Compound  Space group  Method  Result  experiment
TiO$_{2}$ (titanium(IV) oxide)  P4$_{2}$/nmc  r2SCAN  calculated density 4.494 g/cm3; average nearest-neighbor distance ⟨d$_{NN}$⟩ 1.884 angstrom; lattice parameter a 3.367 angstrom; lattice parameter c 5.206 angstrom; average distance from the Ti site to its 4 nearest neighbors 1.884 angstrom  TiO2 (tetragonal): density 4.25 g/cm³ (theoretical (fully dense))
CuFeV$_{4}$O$_{12}$  C2  r2SCAN  net spin moment 0.28 μ_B/atom  -